Simulation summary

We ran r2SCAN+rVV10 on RbCaH$_2$F (P4/mmm, #123) and found that its density is 2.75 g/cm³, its energy above competing phases is 10 meV/atom and its cohesive energy is 3.32 eV/atom.
When La$_3$Ge$_2$Br$_3$ (C2/m, #12) is calculated with DFT (r2SCAN), the density is 5.49 g/cm³, the energy above competing phases is 38 meV/atom, the cohesive energy is 4.58 eV/atom and the states at Fermi level is 0.31 per eV per atom.
When CaMgTi$_2$O$_6$ (R3, #146) is calculated with DFT (r2SCAN), the density is 3.90 g/cm³, the energy above competing phases is 47 meV/atom and the cohesive energy is 6.32 eV/atom.
We ran r2SCAN+rVV10 on Rb$_2$B$_4$O$_7$ (Fdd2, #43) and found that its density is 3.23 g/cm³, its energy above competing phases is 60 meV/atom and its cohesive energy is 6.14 eV/atom.
When ThSbTe (Immm, #71) is calculated with rev-vdW-DF2, the density is 8.26 g/cm³, the energy above competing phases is 73 meV/atom and the states at Fermi level is 0.33 per eV per atom.
When ScMoB$_4$ (P6/mmm, #191) is calculated with DFT (r2SCAN), the density is 5.54 g/cm³, the energy above competing phases is 74 meV/atom, the cohesive energy is 6.44 eV/atom and the states at Fermi level is 0.31 per eV per atom.
We ran DFT (r2SCAN) on SrPd2As2 (P4/mmm) and found that its density is 7.40 g/cm³, its energy above competing phases is 18 meV/atom, its cohesive energy is 3.97 eV/atom and its states at Fermi level is 0.26 per eV per atom.
We ran DFT (r2SCAN) on LiYAsH (P-6m2, #187) and found that its density is 4.91 g/cm³ and its cohesive energy is 3.84 eV/atom.
When InGa$_2$AsTe$_3$ (Cm, #8) is calculated with r2SCAN+rVV10, the density is 5.61 g/cm³, the energy above competing phases is 42 meV/atom and the cohesive energy is 3.12 eV/atom.
When Tc$_3$SnAs$_6$ (Cmce, #64) is calculated with r2SCAN+rVV10, the density is 8.36 g/cm³, the energy above competing phases is -12 meV/atom and the cohesive energy is 4.46 eV/atom.
We ran DFT (r2SCAN) on ordered Mg$_{0.75}$Zn$_{0.25}$ (P6$_3$/mmc, #194) and found that its density is 2.93 g/cm³, its energy above competing phases is 29 meV/atom, its cohesive energy is 1.68 eV/atom and its states at Fermi level is 0.30 per eV per atom. When Mg0.75Zn0.25 (amorphous) is measured, the density is 2.65 g/cm³ (metallic glass).
When AgTi$_2$(PO$_4$)$_3$ (R-3c, #167) is calculated with r2SCAN+rVV10, the density is 3.52 g/cm³, the energy above competing phases is -23 meV/atom and the cohesive energy is 5.82 eV/atom.
We ran DFT (r2SCAN) on Cs3PdC2 (P-31m) and found that its density is 3.84 g/cm³, its cohesive energy is 3.56 eV/atom and its states at Fermi level is 0.155 per eV per atom.
When Li$_2$LaMg (Cmcm, #63) is calculated with DFT (r2SCAN), the density is 2.78 g/cm³, the energy above competing phases is 90 meV/atom, the cohesive energy is 2.17 eV/atom and the states at Fermi level is 0.50 per eV per atom.
We ran DFT (r2SCAN) on TbPd2PtSi (P4mm) and found that its density is 11.16 g/cm³, its energy above competing phases is 19 meV/atom and its states at Fermi level is 0.56 per eV per atom.
When L10 FePt (P4/mmm, #123) is calculated with DFT (r2SCAN), the density is 14.98 g/cm³, the energy above competing phases is -49 meV/atom, the cohesive energy is 5.51 eV/atom and the states at Fermi level is 0.62 per eV per atom. In the lab, FePt (tetraferroplatinum, tetragonal, P4/mmm) shows a density of 15.16 g/cm³.
When ScNi$_4$Ga (F-43m, #216) is calculated with DFT (r2SCAN), the density is 7.73 g/cm³, the energy above competing phases is 20 meV/atom, the cohesive energy is 4.65 eV/atom and the states at Fermi level is 0.75 per eV per atom.
When NaTlCl$_2$ (Fd-3m, #227) is calculated with r2SCAN+rVV10, the density is 4.64 g/cm³, the energy above competing phases is 40 meV/atom and the cohesive energy is 3.17 eV/atom.
We ran r2SCAN+rVV10 on NiAs-type BaO (P6$_3$/mmc, #194) and found that its density is 6.30 g/cm³, its energy above competing phases is 9 meV/atom and its cohesive energy is 5.36 eV/atom. Experimentally, BaO (Fm-3m) has a cohesive energy of 235 kcal/mol (atomization energy per formula unit). Experimentally, BaO (cubic, Fm-3m) has a density of 5.992 g/cm³ (single crystal, 298 K).
We ran rev-vdW-DF2 on NaNb2O4Br3 (Cmm2) and found that its density is 3.93 g/cm³.
When KAuO2 (Pmmm) is calculated with DFT (r2SCAN), the density is 6.96 g/cm³ and the energy above competing phases is -113 meV/atom. Experiment gives it a density of 7.06 g/cm³ (X-ray powder diffraction).
When Li$_7$B$_2$ (P-3m1, #164) is calculated with DFT (r2SCAN), the density is 0.78 g/cm³, the energy above competing phases is 34 meV/atom, the cohesive energy is 2.68 eV/atom and the states at Fermi level is 0.34 per eV per atom.
We ran DFT (r2SCAN) on SrTeO$_3$ (P2$_1$/m, #11) and found that its density is 5.28 g/cm³ and its cohesive energy is 4.59 eV/atom. Experimentally, SrTeO3 (phase not stated) has a density of 4.82 g/cm³.
We ran r2SCAN+rVV10 on LiYCl$_4$ (P2/c, #13) and found that its density is 3.04 g/cm³, its energy above competing phases is 27 meV/atom and its cohesive energy is 4.35 eV/atom.
We ran DFT (r2SCAN) on Ca$_3$Lu$_2$Ni$_2$ (Cmmm, #65) and found that its density is 4.95 g/cm³, its cohesive energy is 3.67 eV/atom and its states at Fermi level is 0.716 per eV per atom.
When ordered GeI$_{0.5}$Cl$_{3.5}$ (R3, #146) is calculated with rev-vdW-DF2, the density is 2.62 g/cm³ and the energy above competing phases is 18 meV/atom.
We ran DFT (r2SCAN) on Y$_2$Re$_3$Ir (P6$_3$/mmc, #194) and found that its density is 14.01 g/cm³, its cohesive energy is 6.76 eV/atom and its states at Fermi level is 0.529 per eV per atom.
We ran DFT (r2SCAN) on LaReH$_9$ (P-6m2, #187) and found that its density is 6.09 g/cm³, its energy above competing phases is -23 meV/atom, its cohesive energy is 3.22 eV/atom and its states at Fermi level is 0.17 per eV per atom.
We ran r2SCAN+rVV10 on Sn$_3$SiS$_2$F$_6$ (P31m, #157) and found that its density is 4.45 g/cm³, its energy above competing phases is 99 meV/atom and its cohesive energy is 4.36 eV/atom.
We ran DFT (r2SCAN) on BaNbO3F (Cmc21) and found that its density is 5.42 g/cm³, its energy above competing phases is 17 meV/atom and its cohesive energy is 6.35 eV/atom.
When MgRuAs (P4/nmm) is calculated with DFT (r2SCAN), the density is 6.53 g/cm³, the energy above competing phases is 56 meV/atom, the cohesive energy is 4.09 eV/atom and the states at Fermi level is 0.64 per eV per atom.
When KSc3Bi2Te2 (R-3m) is calculated with DFT (PBEsol), the density is 6.13 g/cm³ and the states at Fermi level is 0.19 per eV per atom.